Calculated properties

Si, N-Au pair (NSi–AuSi), charge -1, spin 1/2, about Cs symmetry, nucleus: Au with 3 Si at 2.36 to 2.38 Å, part of the defect and with the most spin; r2SCAN on HSE06 geometries (remark: transition-metal guests' couplings missed their lab check; the orbital term is left out, and may be large); ¹⁹⁷Au isotropic hyperfine coupling constant: -46.1 MHz; ¹⁹⁷Au hyperfine anisotropy parameter (A∥ − a_iso)/2: 19.5 MHz
SiI₃N(C(CH₃)(NCH₃))(CH₃)_ad → SiI₂N(C(CH₃)(NCH₃))(CH₃)_ad + I_ad on CoSi₂(111) (Si termination); harmonic transition-state theory on optB88-vdW//rev-vdW-DF2 (remark: the same calculation in rev-vdW-DF2 missed its lab check on barriers); log10 of the reverse rate constant in s⁻¹ at 300 °C, per site at unit coverages: -7.3; log10 of the reactive sticking coefficient at 300 °C: -2.3
low-density amorphous structure of InGaZnO₄ at 4.75 grams per cubic centimetre, Zn atom (bonded to 4 O; 2.79 Å from the defect) at interstitial H (charge +1; as a hydroxyl; nearest metals Zn at 2.5 Å, In at 2.6 Å, Ga at 2.6 Å, Zn at 2.6 Å and Zn at 2.8 Å); DFT-r2SCAN (remark: not checked against measurements; a learned potential made the glass; includes a lasting rearrangement of the glass; without the cell's charged background, about 0.2 eV higher per unit of positive charge; with the core hole its sign may differ); Zn 1s XPS binding energy shift (initial-state approximation) referenced to the mean of all Zn sites in the defect-free film: 0.15 eV; initial-state chemical shift of the Zn 1s XPS binding energy from the same atom's defect-free value: -0.27 eV
unimolecular decomposition of the free N₂H cation to H + N₂⁺, parent molecule: diazenyl radical; ωB97M-V//ωB97X-D3(BJ) (remark: not checked against measurements; unsure, as CCSD(T) disagrees); dissociation energy (T = 0 K): 7.39 eV
*CCO → *C2 + *O over Rh(211); harmonic transition-state theory on r2SCAN+rVV10//rev-vdW-DF2 (remark: the same calculation in rev-vdW-DF2 missed its lab check on barriers; the slab's lower magnetic state isn't used); log10(kf/s⁻¹) at 200 °C: -7.2; log10(kf/s⁻¹) at 300 °C: -3.8; log10(kf/s⁻¹) at 400 °C: -1.4; log10 of the reverse rate constant in s⁻¹ at 300 °C, per site at unit coverages: -3.8
vapor-phase oxidative addition (OA) step IrCl(CO)₃ + H₂O → IrH(OH)Cl(CO)₃; PBE0-D3(BJ)//ωB97X-D3(BJ) (remark: the same calculation in ωB97M-V missed its lab check on transition metals' reaction enthalpies); ΔH_rxn at 298 K: 58.9 kJ mol⁻¹
Nb(110) with 0.8×10¹⁴ cm⁻² Cl adsorbed on the terrace, etch step *Nb + *Cl → NbCl(g) (the Nb is an adatom, and takes Cl from the terrace), 1.23 nm² cell; transition-state theory on r2SCAN+rVV10 (remark: not checked against measurements; the products lie above the transition state; the saddle may be that of another motion); base-10 logarithm of the rate constant over the barrier, in s⁻¹, at 25 °C: 5.0; base-10 logarithm of the rate constant over the barrier, in s⁻¹, at 250 °C: 8.3; base-10 logarithm of the rate constant over the barrier, in s⁻¹, at 600 °C: 10.0
gaseous AgI⁻, doublet, anion of: silver monoiodide; ωB97X-D3(BJ); r(Ag-I): 2.711 angstrom
beta-Si3N4 [P63/m], Ge on Si's site next to O on N's site, charge +1, on the N site with 3 Si at 1.73 Å, atom: N with 2 Si at 1.73 to 1.74 Å and 1 Ge at 1.79 Å, 1.8 Å from the defect; DFT-r2SCAN; ground-state Bader charge of N: -2.07 e; defect-induced change in the Bader charge on nitrogen: 0.26 e
Al at the coincidence interface of Ru(0001) with β-Si₃N₄(0001), most stable site, one solute atom per 1.58 nm², matched at 25:3 surface cells, rotated by 30°, Si3N4 strained by 2.6% and 2.6%; DFT-r2SCAN (remark: an idealized interface, with no sites tried inside the Si3N4); d_min(Al-N) at the Al solute: 1.93 angstrom; d_min(Al-Ru) at the Al solute: 2.66 angstrom; atoms-in-molecules (AIM) charge of the Al solute atom: 1.96 e; m_Hirshfeld of the Al solute: 0.00 Bohr magnetons; Al solute Voronoi volume: 14.9 Å3
single Ti adatom on suspended graphene containing a H-passivated divacancy, one H on each of its 4 edge atoms, at the transition state for passing through; r2SCAN+rVV10; out-of-plane distance from the center plane of the sheet: 0.41 angstrom; Bader effective charge of Ti, positive for electron loss: 1.50 e; Hirshfeld spin moment of Ti: 0.43 Bohr magnetons; total magnetic moment: 0 Bohr magnetons; shortest Ti–C interatomic distance: 1.99 angstrom; shortest Ti–H interatomic distance: 2.00 angstrom
layer of adsorbed CH₃O on β-Mo₂N(001) with mixed Mo/N termination, 1.08 nm² cell; rev-vdW-DF2 (remark: not checked against measurements); ΔEf per adsorbate at θ = 9.3 nm⁻² (ref. CH₄(g), H₂O(g), H₂(g)): 0.07 eV; ΔEf per adsorbate at θ = 11.1 nm⁻² (ref. CH₄(g), H₂O(g), H₂(g)): 0.36 eV
wz-GaN with a cation-site Sb concentration of 33.3%, stress-free, one quasi-random Ga32Sb16N48 cell, single domain; DFT-PBEsol (remark: not checked against measurements); piezoelectric tensor component e31: -0.48 C/m²; piezoelectric tensor component e15: -0.02 C/m²; e31,f: 0.00 C/m²
V_O near the a-HfO₂/a-In₃GaZn₂O₈ interface, 0.1 Å into the amorphous HfO2 from interface 1; TASK (remark: one site in one model; shallow levels aren't counted; a lower structure may be missing); lowest-formation-energy charge state across the whole amorphous In₃GaZn₂O₈ band gap: 2 e
Al(C₂H₅)₃ adsorbed on the Al/Ni-terminated NiAl(110) surface; rev-vdW-DF2; change in zero-point vibrational energy (ZPVE) upon adsorption: 0.01 eV; total net Bader charge summed over the adsorbate atoms: -0.19 e; work function change upon adsorption at one adsorbate per 0.94 nm²: -0.32 eV; highest harmonic vibrational frequency of the adsorbate: 2997 cm-1
tetragonal GeSi₃ [P4̄m2], Ba-on-Ge substitution (BaGe), an ordered alloy, with the pure elements as reservoirs; DFT-HSE06 (remark: not checked against measurements); formation energy (EF = Eg/2): 3.54 eV; thermodynamically stable charge state at EF = E_VBM + Eg/2: 0.00 e; formation energy at the VBM for charge state 0: 3.54 eV; formation energy at the VBM for charge state -1: 4.08 eV; formation energy at the VBM for charge state -2: 4.98 eV
clean copper (111) surface, reaction RuO4 → RuO3* + O* at a full inhibitor layer of 1-hexyne (bound by BuCCH → C6H9* + ½ H2; 6.1 per nm²), 1.48 nm² cell; r2SCAN+rVV10 (remark: not checked against measurements; the inhibitors move aside, over an unknown barrier); reaction energy with the products still adsorbed, referenced to the separated reactants: -2.07 eV
a-Al₂O₃ (7.2 F/nm²), etch step *AlF + HCl(g) → *AlF-Cl + H (on 1 O) (HCl splitting its H-Cl bond), at a site with one Al that starts bonded to F at 1.78, O at 1.80, O at 1.88, O at 1.88 and O at 1.88 Å, 1.11 nm² cell; r2SCAN+rVV10 (remark: one patch of a glass that a learned potential made; one site of one small amorphous model; the surface is metastable, as it has a lower form); vacuum-aligned HOMO level of the starting slab: -8.39 eV; position of the slab's lowest empty level prior to reaction, with the vacuum level set to zero: -3.91 eV; change in outward dipole moment per cell from the initial surface to the transition state: -0.02 e Å
Co atom inserted into amorphous HfSiO₄, charge +2, mean over cells; DFT-r2SCAN (remark: a learned potential made the glass); Bader charge of Co at the transition state of migration: 1.39 e; N↑ − N↓ at the saddle point of migration: 3 Bohr magnetons; shortest interatomic distance to Co at the migration transition state: 1.91 angstrom; deformation energy of the glass at the diffusion transition state: 2.43 eV
amorphous HfO₂ bearing 6.7 OH groups per square nanometer, C atom (bonded to 3 H and Si; one of 3 alike) of intact adsorbed SiHMe3, coverage 0.84 per nm²; PBEsol ΔSCF on r2SCAN+rVV10 geometries (remark: its lab check passed, but had no case like this; one small patch, and a learned potential made the glass); C 1s binding energy (referenced to the vacuum level of the adsorbate-free surface, calibrated to one measured line): 289.04 eV
rutile GeO2 [P42/mnm], Al on Ge's site, in its lowest form at each charge; DFT-HSE06 (remark: the supercell may bias an open shell's anisotropy; not checked against measurements); dE_f/dε for biaxial strain in the (001) plane, tension positive, q = 0: -20 meV/%; strain derivative of the defect formation energy under uniaxial tension along [100], charge state 0: -6 meV/%
dissociation of TiCl₂Br into TiClBr and Cl in the gas phase; PBE0-D3(BJ)//ωB97X-D3(BJ) (remark: not checked against measurements); dissociation energy at 0 K: 4.44 eV
an isolated pair of neutral Y and Nb atoms, lowest electronic state found, classical scattering by the repulsive part of the potential, by centre-of-mass energy; scalar-relativistic CCSD(T) (remark: not checked against measurements; less sure, as one determinant describes the pair poorly); transport cross-section σtr at E = 100 eV: 4.79 Å²; transport cross-section σtr at E = 300 eV: 3.08 Å²; transport cross-section σtr at E = 1000 eV: 1.68 Å²; transport cross-section σtr at E = 3000 eV: 0.868 Å²
amorphous 2:1:2 indium-gallium-zinc oxide, Ga atom (bonded to 4 O; 3.22 Å from the defect) at interstitial H (charge -1; as a hydroxyl; nearest metals Zn at 2.4 Å, Zn at 2.4 Å, Zn at 2.6 Å, In at 2.9 Å and In at 3.0 Å); LAK on r2SCAN geometries (remark: such values missed their lab check; a learned potential made the glass; it may ionize in a larger cell; metals trap two of the electrons, and in HSE06 such forms are almost never as stable as charge +1; includes a lasting rearrangement of the glass); C_Q (e²qQ/h) of ⁷¹Ga: -21.1 MHz